Computed values

At the AM05 level, Hg6Cu [R-3m, No. 166] shows a formation energy per atom of 0.1 eV per atom.